- monoclinic HfO2, pair made of tantalum replacing hafnium and an interstitial hydrogen atom (Ta_Hf–H_i), charge -1, spin 1/2, about C1 symmetry, nucleus: Ta with 1 H at 1.79 Å and 7 O at 2.07 to 2.31 Å, part of the defect and with the most spin: DD-PBE0 on HSE06 geometries site spin magnetisation (Voronoi-cell integration) 0.698 electrons
- 4H-SiC, pair made of vanadium replacing silicon and an interstitial fluorine atom, 4H polytype, charge +1, spin 1/2, on the quasi-cubic site of Si, about C1 symmetry, nucleus: Si with 4 C at 1.87 to 1.89 Å, 3.22 Å from the atom with the most spin: r²SCAN on HSE06 geometries site spin magnetisation (Voronoi-cell integration) 0.003 electrons